Computed values

| compound | system | method | remark | result |
|---|---|---|---|---|
| a-SiO2 (4.1 OH/nm²) | 1-octanethiol adsorbed, slab cell with a surface area of 2.90 nm² | transition-state theory on optB88-vdW//r²SCAN+rVV10 | not checked against measurements; one patch of a glass that a learned potential made; the slab has a lower form | Arrhenius activation energy of molecular desorption (250 °C) 1.20 eV; log10 of the rate constant of molecular desorption in s⁻¹ (150 °C) 4.0; log10 of the rate constant of molecular desorption in s⁻¹ (250 °C) 6.8; log10 of the rate constant of molecular desorption in s⁻¹ (350 °C) 8.6; log10 of the rate constant of molecular desorption in s⁻¹ (450 °C) 10.0 |
| Mo(110) (clean surface) | MoO2Cl2 adsorbed on a full inhibitor layer of butanal (bound by butanal → C4H7O* + ½ H2; 5.9 per nm²), slab cell with a surface area of 1.54 nm² | transition-state theory on optB88-vdW//r²SCAN+rVV10 | not checked against measurements; it binds more strongly between the inhibitors; the adsorbed precursor is ionized, so this holds only at about one per cell; with estimated vibrations | Arrhenius activation energy of molecular desorption (400 °C) 0.63 eV; log10 of the rate constant of molecular desorption in s⁻¹ (250 °C) 10.3; log10 of the rate constant of molecular desorption in s⁻¹ (400 °C) 11.7; log10 of the rate constant of molecular desorption in s⁻¹ (550 °C) 12.6 |